DFT results

| Compound | Symmetry | Method | Remark | Result |
|---|---|---|---|---|
| MnAlSi | Fdd2 | r2SCAN meta-GGA | - | maximum local magnetic moment 1.69 μB; μ_0M_s 0.00 T; energy of the lowest non-ferromagnetic order relative to the ferromagnetic state -247 meV per magnetic atom |
| Sr2MnFeO6 | P63/mmc | r2SCAN+U | the magnetic order is undecided | maximum local magnetic moment 3.49 μB; μ_0M_s 0.00 T; abs(P(EF)) 0.0 %; energy of the lowest non-ferromagnetic order relative to the ferromagnetic state -4 meV per magnetic atom |
| ZrVSi | I4/mmm | r2SCAN meta-GGA | - | maximum local magnetic moment 0.86 μB; μ_0M_s 0.00 T; abs(P(EF)) 0.0 %; energy of the lowest non-ferromagnetic order relative to the ferromagnetic state -11 meV per magnetic atom |
| Gd1 Mg2 | No. 194 | r2SCAN meta-GGA | - | maximum local magnetic moment 7.78 μB; μ_0M_s 1.27 T; abs(P(EF)) 33 %; energy of the lowest non-ferromagnetic order relative to the ferromagnetic state 20 meV per magnetic atom |